Rb2SiF6 (Fm-3m), species: H2O; r²SCAN; −ΔE_rxn for H2O uptake: 0.64 eV per molecule; first-step H2O uptake by mass: 0.0 %
B in Si(001) at +1% strain under P at Δμ = −0.08 eV; LDA; surface energy per unit area: 0.836 J/m^2; clearing chemical potential: -0.725 eV; mean value of the surface stress: 2.87 N/m; distance in μ from phase coexistence: 0.43 eV; E_seg: -0.0474 eV
tetragonal MgGa2Se4 (#121); r2SCAN+rVV10; atomic volume: 24.9 Å3/atom
SnClF3 (I4mm); r2SCAN+rVV10; magnetic moment per atom: 0.00 μB/atom
orthorhombic Ag3PSe4 (#31); HSE; computed smallest valence-to-conduction band separation at the same k-point: 1.54 eV
trigonal Li2MgO2 (#164); r²SCAN; volumetric mass density: 2.77 g/cm^3; energy above the convex hull of competing phases: 29 meV atom⁻¹; atomization energy per atom: 4.46 eV atom⁻¹
BN: monolayer hexagonal BN with 2 N removed, structure 1198d6; r²SCAN; energy relative to the starting structure: -3.48 eV
La-adjacent fourfold vacancy in the HfO2 lattice at a Δμ(O) of −2.4 eV; r2SCAN (Freysoldt) (remark: Fermi level 2 eV below the conduction edge); formation energy: 4.28 eV
orthorhombic BaAg (102) surface (#62); r²SCAN; surface energy γ: 0.43 J/m^2
hexagonal SrAlSi (0001) surface (#194); RPBE; DFT-RPBE NH3 dissociation barrier starting from the gas-phase molecule: 0.41 eV; ΔE‡(NH3* dissociation, RPBE): 1.12 eV; RPBE energy of the NH3 dissociation transition state relative to the gas-phase molecule and clean surface: 0.41 eV; ΔE_ads of undissociated NH3 at the RPBE level: -0.71 eV; RPBE dissociative adsorption energy of NH3 (adjacent fragments): 0.05 eV
triclinic TaS2I2 (001) surface (#2); HSE06, with the vacuum from r2SCAN+rVV10; HSE06 ionization potential: 5.70 eV; EA (HSE06, most stable surface): 3.48 eV
rhombohedral BiSbBr6 (0001) surface (#146); optB86b-vdW; surface energy γ: 0.12 J/m^2